Simulation summary

* TiTaZr2O8 in C222, No. 21: r²SCAN magnetic moment 0.08 Bohr magnetons per atom
* SnAlTi4C2(11-20) surface in P-6m2, No. 187, 7.7 Å thick: HSE06 (remark: doubtful: it includes the strain energy of another functional's geometry) surface formation energy 2.39 J m⁻²
* RuLaNAs in P4/nmm, No. 129, neutral N vacancy, 32-site supercell: r²SCAN max. displacement of host atoms 0.249 Å
* MnSnSb2O8 in Cmmm, neutral O vacancy (next to 1 Mn, 1 Sb and 1 Sn), 24-atom cell: PBEsol (remark: not the ground state) DOS within ~0.4 eV of EF 0.209 states/eV per atom, spin polarization P close to the Fermi level 56.21 %, total spin moment per cell 8.418 Bohr magnetons, largest single-site spin moment (m_max) 3.821 Bohr magnetons
* Sr3CaS4 in P4/mmm, N substituting for S (next to 6 Sr), 1 in 16: r²SCAN unit-cell edge length a 4.199 Å, lattice constant c 11.81 Å, average nearest-neighbor distance at the 6-coordinate dopant site 2.867 Å, relative change in mean atomic volume -1.937 %
* Fe2ScYCGe2 in Cm, No. 8: r²SCAN DOS within ~0.4 eV of EF 0.504 states/eV per atom
* L12 NbRu3 in Pm-3m: PBEsol DOS within ~0.2 eV of EF 1.067 states/eV per atom, average vF 4.977 10⁵ m/s
* Mn2VCo6Ge3 in Immm: PBEsol bulk modulus B 222 GPa
* ZnPt2Sc(100) surface in I-4m2, No. 119, 7.6 Å thick: HSE06 electron work function 4.19 eV
* Fe5Ni in P-1: PBEsol+DMFT calculated band gap 0.00 eV
* D03 triiron silicide, Na at the Fe position (next to 4 Fe and 4 Si), 1-in-24 replacement: PBEsol energy of substitution 3.72 eV
* AlCo3(11-20) surface in P-6m2, No. 187, 6.4 Å thick: r²SCAN (remark: doubtful: it includes the strain energy of another functional's geometry) surface formation energy 2.04 J m⁻²